Computed values

sodium uranium fluoride (Na2UF6) (P-3), (11-20) surface, outermost layer half a plane of F, subsurface half a plane of F and F / r2SCAN+U / vertical relaxation of surface fluorine (negative towards the centre of the slab) -0.09 angstrom
Sr2Mg3Cu2 (C2/m), (010) surface, ending in Sr2Mg3Cu2 over Sr2Mg3Cu2 / r²SCAN / vertical relaxation of surface strontium (negative towards the centre of the slab) 0.16 angstrom / vertical relaxation of surface copper (negative towards the centre of the slab) -0.34 angstrom